B1 Ba1 F2 Ga1 O3 [No. 176] / DD-r2SCANH with spin-orbit coupling / theoretical energy band gap 9.37 eV
Na7O3(OH) [R3m], (11-20) surface / r2SCAN / surface energy γ 0.87 J/m²
Cu1 O6 Pd1 V1 [No. 11] / r2SCAN / theoretical density 4.65 g/cm³ / formation energy with respect to competing phases 142 meV/atom / cohesive energy (E$_{coh}$) 4.47 eV per atom
Ag1 Ni3 Pd2 [No. 2] / r2SCAN / theoretical density 10.35 g/cm³ / formation energy with respect to competing phases 71 meV/atom / cohesive energy (E$_{coh}$) 4.13 eV per atom / DOS at E$_{F}$ 0.69 per eV per atom
CsCl-type RhIn [No. 221] / PBEsol / formation energy -0.43 eV per atom
Ba7 Bi4 Lu4 O24 Rb1 [No. 215], neutral O vacancy / r2SCAN / total magnetic moment change ΔM upon vacancy formation 0.00 Bohr magnetons
Ge2 N3 Ta4 [No. 187] / r2SCAN / theoretical density 13.12 g/cm³ / cohesive energy (E$_{coh}$) 6.74 eV per atom / DOS at E$_{F}$ 0.286 per eV per atom
Mn3 O25 P6 Si2(10$\bar{1}$4) surface [No. 167] / r2SCAN+U / anion-site hydrogen adsorption energy ΔE$_{ads}$ -3.16 eV
C1 Pa1 Si2 V2(001) surface [No. 139] / r2SCAN / WF 4.94 eV
Hf3 Po1 Te1 Ti1 [No. 99] / LDA / shear modulus G 40 GPa / Young's modulus (Y) 97 GPa
Ag6 Ge1 O8 S1 [No. 141] / HSE06 / formation energy -0.77 eV per atom
Pr2PdTiO7 [Imma], neutral O vacancy, O-rich / PBEsol / formation enthalpy 2.28 eV